| Compound | Space group | Case | Method | Remark | Result |
|---|---|---|---|---|---|
| Cs2BaThS4 | #10 | neutral Cs vacancy (site 1 of 2), simulation box of 32 atoms | DSH | - | calculated HOMO-LUMO gap 0.000 eV; largest atomic spin magnetic moment 0.158 μB |
| Y3ScAg2(101) surface | #123 | film 6.8 angstroms in thickness | r2SCAN | - | density of electronic states g(E) within roughly 0.2 eV on either side of the Fermi level 1.213 states/eV per atom |
| In2Ga3As4Sb(100) surface | #119 | film 6.3 angstroms in thickness | r2SCAN | - | ⟨d_NN⟩ 2.539 Å; slab thickness d between the centres of the outermost atoms 5.208 Å; minimum distance between any two atoms 2.455 Å |
| TaTe2 | #187 | free-standing 2D crystal, 2L | LDA | - | E_vac − E_F 5.28 eV |
| Sr2Ag(110) surface | #12 | film 12.0 angstroms in thickness | PBEsol | - | E_vac − E_F 2.56 eV |
| Pb3SnSe2Te2 | #160 | neutral Te vacancy (next to 6 Pb), 32-atom supercell, referenced to the pure elements | PET-MAD-S 1.6 (machine-learned potential) | - | E_f 2.23 eV |
| Ti5Si3 | P63/mcm | Cu substituting for Si, 8.33% Cu | HSE06 | - | density of electronic states g(E) within roughly 0.4 eV on either side of the Fermi level 0.433 states/eV per atom |
| eta-Ti3N2 | R-3m | (11-20) surface, 6.0 Å film | HSE06 | - | E_vac − E_F 2.99 eV |
| Zr3SiO | #63 | - | PBEsol | - | V/N 16.1 Å3/atom |
| CaZr2Pd9 | #123 | Mo substituting for Zr, 1 out of 4 | PBEsol | - | substitutional energy 3.14 eV |
| VNi3 | #194 | - | LDA | doubtful: it includes the strain energy of another functional's geometry | formation enthalpy -0.26 eV atom⁻¹ |
| Ni2AgSi | - | (110)-oriented film, slab thickness of about 8 Å, indexed in the ordered cell, Ag atoms nearest the surface replaced with Au | SOGGA | - | calculated band gap 0.00 eV |
| RbLiZnTeS | #20 | - | MACE-MPA-0 (machine-learned potential) | - | G_H 7.76 GPa; Young's modulus E in the Hill approximation 20.76 GPa; highest zone-center phonon frequency of the computed cell 378.9 cm-1; ΔH_mix relative to RbLiZnTe2 (I-4m2) and RbLiZnS2 (I-4m2) 16.70 meV atom⁻¹; Hill-averaged Poisson ratio 0.338; longitudinal sound speed in the polycrystalline material 2.873 km/s |
| PdSnSe3 | - | Bi substituting for Se (next to 3 Pd) in a sheet, 1 out of 12 | r2SCAN | - | substitutional energy 0.38 eV |
| VCrIr6 | #187 | Fe substituting for Ir (site 2 of 2), 1 out of 18 | r2SCAN | - | density of electronic states g(E) within roughly 0.4 eV on either side of the Fermi level 0.615 states/eV per atom |
| RbTeS2 | #1 | - | PBEsol | - | static k value 17.5 |
| Hf3Ge2 | P4/mbm | Mn substituting for Ge, 1 in 12 | r2SCAN | - | a 7.141 Å; cell parameter along the c axis 3.684 Å; average of the 9 shortest interatomic distances from the doping site 2.777 Å; volume change per atom 0.185 % |
| YWO4 | #15 | neutral H interstitial, 24-atom supercell, referenced to the pure elements | PBEsol | - | E_f 0.16 eV |
| RbK3Ag2Sb2 | #6 | neutral K vacancy (site 3 of 3), 32-atom supercell, referenced to the pure elements | SevenNet-0 (machine-learned potential) | - | E_f 0.95 eV |
| La2IrAu3Ga4 | #21 | Cu substituting for Au (5-fold site), 1 out of 9 | r2SCAN | - | density of electronic states g(E) within roughly 0.4 eV on either side of the Fermi level 0.524 states/eV per atom |
| PbCdSe2(10-10) surface | #186 | film 3.7 angstroms in thickness | HSE06@PBE | - | calculated direct gap E_g,dir 2.228 eV |
| Ti2ZrMoC4(11-20) surface | #160 | film 7.8 angstroms in thickness | r2SCAN | - | surface energy per unit area 3.19 J m⁻² |
| Mn3Fe3Co5Si5 | #160 | - | HSE06 | - | magnetization M 1.27 Bohr magnetons per atom |
| AuSnSb2 | Cmmm | - | PBEsol+D3 | - | density of electronic states g(E) within roughly 0.2 eV on either side of the Fermi level 0.464 states/eV per atom; Fermi-surface average of v_F 9.176 10⁵ m/s |
| orthorhombic BaSiO3 | - | Sn substituting for Si, 1 out of 8 | r2SCAN+rVV10 | - | substitutional energy 5.25 eV |
| HgGaAlS3Se | P1 | - | r2SCAN+rVV10 | - | calculated widest gap in the density of states around E_F 2.023 eV; calculated HOMO-LUMO gap 2.023 eV |
| CaLa2O4 | #227 | - | HSE06 | - | a 10.13 Å |
| SrNiCuSi | P-6m2 | (11-20) surface, 4.0 Å film | r2SCAN | - | E_vac − E_F 3.25 eV |
| BaRuIrGe2 | I-4m2 | (100) surface, 4.3 Å film | r2SCAN+SOC | doubtful | density of electronic states g(E) within roughly 0.2 eV on either side of the Fermi level 0.786 states/eV per atom |
| LaAlTa2O8 | #3 | - | HSE06 | - | formation enthalpy -3.10 eV atom⁻¹ |
| Pb7S2Se3Te2 | P-1 | - | HSE06 | - | calculated widest gap in the density of states around E_F 0.871 eV; calculated HOMO-LUMO gap 0.871 eV |
| InAsO4(100) surface | #141 | film 10.3 angstroms in thickness | r2SCAN | - | E_vac − E_VBM 8.18 eV |